With LAK, we obtain for lanthanum incorporated in place of zirconium in an orthorhombic Hf0.5Zr0.5O2 thin-film stack contacted on both sides by TiN(111) (2.5 Å from the outer electrode plane, interface 1, nearest neighbours 6 O, 6.3×10¹³ per cm²) (remark: one site in one model; unstable Bader basins) a number of electrons donated to the metal gate by the defect, Bader partitioning of 0.24 and a charge state of the La atom by Bader charge partitioning of 1.92 e.

Calculations on Pca21-phase HfO2 doped with 12.5% Al and 6.25% Ti (cation-site basis) and containing 3.12% compensating O vacancies (O-site basis) (zero stress, single Hf26Al4Ti2O62 SQS, single domain, axis 1 ∥ long axis, axis 3 ∥ P (fluorite reference)) with r2SCAN+rVV10 (remark: not checked against measurements; the polar phase is strongly distorted; uncertain, as one strain is very soft) yield a piezoelectric modulus d33 of -5.4 pm/V, a piezoelectric modulus d31 of -5.1 pm/V, a piezoelectric modulus d32 of -1.6 pm/V, a piezoelectric modulus d15 of -7.8 pm/V and a piezoelectric modulus d24 of 9.2 pm/V.

Calculations on interstitial F in monoclinic HfO2 [P21/c] (net spin 1 μB at charge 0 and 0 μB at charge -1, in a metastable form at charge 0) with DD-r2SCAN (remark: such barriers missed their lab check, and real ones can be far lower) yield a classical electron-capture energy barrier from the crossing of the configuration-coordinate curves, initial charge 0 of 1.42 eV and a Marcus electron-capture barrier, q = 0 of 1.67 eV.

Calculations on an O atom (bonded to 2 In, 1 Ga and 1 Zn; 3.63 Å from the defect) at an O vacancy holding one H (charge -1; as H on metal; the missing O was bonded to 1 In, 1 Ga and 1 Zn; nearest metals In at 1.5 Å, Ga at 1.7 Å, Zn at 1.9 Å, Zn at 3.4 Å and Zn at 3.4 Å) in low-density a-InGaZnO4 (ρ = 5.24 g/cm³) with HSE06 on r2SCAN geometries (remark: such values missed their lab check; a learned potential made the glass; metals trap two of the electrons, and in HSE06 such forms are almost never as stable as charge +1) yield an oxygen-17 quadrupolar coupling C_Q of 2.89 MHz.

Calculations on an H2O impurity (one molecule, intact or as two OH) in amorphous 10:1:1 In-Ga-Zn oxide (at a site beside a void where it rests at charge 0 as two hydroxyls, with O bonded to In at 2.24 Å, In at 2.24 Å, In at 2.25 Å, and O bonded to Zn at 1.95 Å, In at 2.15 Å, Fermi level at the conduction band minimum, against water vapour) with HSE06 (relaxed in HSE06) (remark: a learned potential made the glass; not checked against measurements, and a related check on crystals missed; without dispersion; one site in one model) yield a formation energy in charge state 0 of -1.44 eV.

Calculations on the gas-phase dissociative electron attachment e⁻ + EtNH2 → CH3CHNH2⁻ + H (parent molecule: ethylamine) with B2GP-PLYP-D3(BJ)//ωB97X-D3(BJ) (remark: not checked against measurements) yield a thermodynamic threshold energy at 0 K of 4.32 eV.

Calculations on F migration by the interstitial mechanism in Ru [P63/mmc] (at the highest saddle for diffusion in three dimensions, F next to 3 Ru) with r²SCAN yield a q_Bader(F) of -0.72 e and a F Bader volume of 6.8 Å3.

With optB88-vdW on rev-vdW-DF2 geometries, we obtain for an ordered monolayer of the sulfonic acid C4H10O3S (R-SO3H → RSO3* + ½ H2, R = butyl) on unmodified copper (111) (Γ = 5.21 molecules nm⁻², 2/cell) (remark: not checked against measurements; noisy by about 0.05 eV) a work function Φ of the uncoated substrate of 5.08 eV.

Calculations on cleavage through a sheet of interstitial H in the (111) plane of Al [Fm-3m] (1.61 H per nm² or 1 per 9 primitive cells of the plane, neutral cell, cut between atomic planes 2.30 Å apart) with r²SCAN yield a cohesive stress at a rigid separation of 0.25 Å of 10.3 GPa, a cohesive stress at a rigid separation of 0.45 Å of 12.6 GPa, a cohesive stress at a rigid separation of 0.65 Å of 11.8 GPa, a cohesive stress at a rigid separation of 0.9 Å of 9.46 GPa, a cohesive stress at a rigid separation of 1.4 Å of 5.40 GPa and a cohesive stress at a rigid separation of 2.2 Å of 2.33 GPa.

With r²SCAN, we obtain for an In atom (bonded to 5 O and 1 H; to 6 O without the defect; 1.86 Å from the defect) at an O vacancy holding one H (charge -1; as H on metal; the missing O was bonded to 2 In and 1 Ga; nearest metals Ga at 1.8 Å, In at 2.2 Å, In at 2.2 Å, Ga at 3.4 Å and In at 3.5 Å) in amorphous In-Ga-Zn oxide (In:Ga:Zn = 2:3:1) (remark: such values missed their lab check, which had only other elements; a learned potential made the glass; it may ionize in a larger cell; metals trap two of the electrons, and in HSE06 such forms are almost never as stable as charge +1; includes a lasting rearrangement of the glass) a nuclear quadrupole interaction constant C_Q(¹¹⁵In) of -203 MHz and a quadrupole asymmetry parameter η of 0.02.

Calculations on the band of the antisymmetric Si-C stretch of CH3 bonded to Si (mixed with the rock of CH3 bonded to Si; skeletal bend at Si bonded to two C, N and O; one mode per cell) at the reacting site after the step O-H* + SiMe2(NMe2)2 → O-SiMe2(NMe2)* + HNMe2 on α-cristobalite SiO2(101) with 4.9 single silanols per nm² (1.6 nm² cell) with r2SCAN+rVV10 (remark: the product may have lower forms) yield a d_avg of the bonds involved in the stretching mode of 1.852 angstrom, an interatomic force constant along the bond axis, from the Cartesian Hessian of 15.7 eV/Å² and a weight of the assigned motion in the band of 49 %.

With GGA-PBEsol, we obtain for the [1-11]-oriented step edge on the (110) face of MoSi2 (molybdenum disilicide) (C11b structure, unreconstructed, one layer high, from the vicinal (4 3 -1) surface with terraces 13.7 Å wide, third lowest-energy edge termination in PBEsol at midway chemical potentials, whose least coordinated atom is Mo with 5 neighbours, with 1 fewer Si atom per period than the crystal and its terraces would have, mean over the Si atoms with 8 neighbours within 3.13 Å) an atomic shift from the bulk-truncated position perpendicular to the vicinal plane (positive toward the vacuum) of -0.03 angstrom and a mean signed deviation of bond lengths from their bulk values of -0.1 %.